Computed values

bare Ge(100), with buckled dimers (p(2×2)), B2H6 adsorbed, 1.28 nm² cell
functional: r2SCAN+rVV10
μ_cell(after adsorption) − μ_cell(before adsorption), positive for the positive end outward: 0.15 e Å
ZPVE contribution to the adsorption energy: 0.00 eV
adsorption entropy ΔS_ads at 250 °C and 1 bar, harmonic approximation: -122 J/(mol K)

gas-phase dissociative ionization e⁻ + GaMe2(nPr) → GaMe2⁺ + nPr + 2 e⁻
functional: r2SCAN-D4//ωB97X-D3(BJ)
remark: not checked against measurements
Eth (thermochemical, 0 K): 8.79 eV